DFT results

With r2SCAN with semicore states, we obtain for a Ga atom (bonded to 4 O at 1.80 to 1.90 Å) (the lower in coupling of 2 such) in amorphous InGaZnO4 (cooled at 3 K/ps) (defect-free, quenched sample 1) (remark: such values missed their lab check; a learned potential made the glass) a C_Q(⁷¹Ga) of 14.8 MHz.
Calculations on a Ga atom (bonded to 4 O at 1.82 to 1.88 Å) (the highest in coupling of 3 such) in Ga2O3 (amorphous) (pristine, quenched model 4) with HSE06 on r2SCAN geometries (remark: such values missed their lab check; a learned potential made the glass) yield a C_Q(⁷¹Ga) of 14.6 MHz.